Calculated properties

Formula  Space group  Case  Functional  Average lateral strain [%]
B2NAs  P-4m2, no. 115  ε_[001] = +0.8%, uniaxial  HSE06  -0.163